Simulation summary

compound; symmetry; system; functional; remark; substitution energy [eV]
Ca2Ir3RhP4; C222, #21; Te substitutional on P (site 1 of 3), 1 out of 12; r2SCAN; -; 2.7
Ba2HgSbBi; Cmc21, #36; S substitutional on Sb, 1 out of 6; PBEsol; doubtful; -1.4
RuCoCu2Al4; P4mm, #99; Cd substitutional on Al (next to 6 Al, 4 Co and 4 Cu), 1 out of 16; r2SCAN; -; 1.7
Nb4Pt5Sn5; P1, #1; Al substitutional on Pt (7-fold site), 1 out of 10; PET-OMat-S+D3(BJ) (machine-learned potential); -; 2.9
ZrCu2Sn; P63/mmc; Ta substituting for Zr, 1 in 8; PBEsol; -; 2.2
SrPb2Ti3O9; Pm; Sn substituting for Ti (site 2 of 3), 1 in 6; r2SCAN; -; 5.0
YNbSi; P4/nmm, #129; Ta substitutional on Nb, 1 out of 8; PET-OMat-S (machine-learned potential); -; 0.1
Y2IrNi3; R-3m; Au substituting for Ir, 1 in 4; PBEsol; -; 0.2
Hf2Sn2S5Se3; Pm; Cl substituting for S (site 2 of 5), 1 in 10; HSE06+D3(BJ); doubtful: it includes the strain energy of another functional's geometry; 0.2
Ba2Ag2SeTeF2; P4mm, #99; Bi substitutional on Se, 1 out of 4; LDA; doubtful: it includes the strain energy of another functional's geometry; 2.3
SrCa2ZnO4; Cmcm; Hg substituting for Zn, 1 in 4; PBEsol; -; 3.0
Co3Si2; P-3m1; Sb substituting for Si, 1 in 12; mBEEF; doubtful: it includes the strain energy of another functional's geometry; 2.2
Cu3NbSe3Te; R3m; S substituting for Te, 1 in 4; HSE06; doubtful: it includes the strain energy of another functional's geometry; -0.6
PtBiSe; P213, #198; Pb substitutional on Bi, 1 out of 8; PBEsol; -; 0.0
SrPdZnGe2; I-4m2, #119; In substitutional on Pd, 1 out of 5; r2SCAN+rVV10; doubtful; 1.0
SnGe5; P63mc, #186; Bi substitutional on Ge (site 4 of 5), 1 out of 40; r2SCAN; doubtful; 0.9
stannite Cu2HgSiTe4; I-42m, #121; Sb substitutional on Si, 1 out of 5; r2SCAN; doubtful; 0.7
RbI3; Pnma, #62; Ca substitutional on Rb, 1 out of 8; PET-OMat-S (machine-learned potential); doubtful: it relaxed to a cell whose proportions differ from the given one's by over 8%; -0.8
cotunnite HfO2; -; Cd substitutional on Hf, 1 out of 8; r2SCAN+rVV10; -; 11.0
post-perovskite MgSiO3; -; In substitutional on Si, 1 out of 12; r2SCAN+D3(BJ)-ATM; -; 6.7
YCo2Ga2; I4/mmm; Ta substituting for Y, 1 in 5; r2SCAN; -; 2.8
Ta3AlC2; P63/mmc, #194; Sc substitutional on Ta (3-fold site), 1 out of 24; HSE06; doubtful; 0.0
Cu2ZnSnSSe3; P1; P substituting for S, 1 in 4; HSE06; doubtful: it includes the strain energy of another functional's geometry; 1.7
Al6Ge5; R-3c, #167; Au substitutional on Ge (6-fold site), 1 out of 20; PET-OMAD-S (machine-learned potential); -; -0.3
BaSrGeSe4; P21/m, #11; Bi substitutional on Ge, 1 out of 4; LDA; doubtful: it includes the strain energy of another functional's geometry; 1.8
CaCuSn; P4/nmm; Ni substituting for Cu, 1 in 8; LDA; doubtful: it includes the strain energy of another functional's geometry; 0.1
MgAg4Al2; R-3m; In substituting for Mg, 1 in 4; OFR2; doubtful: it includes the strain energy of another functional's geometry; 0.8
1T-HfS2; P-3m1, #164; Zn substitutional on Hf, 1 out of 9; MACE-MPA-0+D3(BJ) (machine-learned potential); -; 4.9
Hf3Ta2NbN6; P3m1, #156; C substitutional on N (site 4 of 6), 1 out of 24; HSE06; -; 1.1
Pt3S2Se2Te2; P3m1, #156; As substitutional on Se (site 1 of 2), 1 out of 8; r2SCAN+D3(BJ); -; 0.2
Ni2B; I4/mcm, #140; Be substitutional on Ni, 1 out of 16; OFR2; doubtful: it includes the strain energy of another functional's geometry; -0.2
Cd3HgS2Se2; R3m, #160; Li substitutional on Hg, 1 out of 4; PBEsol; -; -0.9